Calculated properties

At the r2SCAN level, Y$_{12}$Pd$_5$In (Immm) shows an elastic constant C$_{11}$ of 102 GPa, an elastic constant C$_{12}$ of 39.1 GPa, an elastic constant C$_{13}$ of 47.7 GPa, an elastic constant C$_{22}$ of 94.8 GPa, an elastic constant C$_{23}$ of 40.1 GPa and an elastic constant C$_{33}$ of 108 GPa.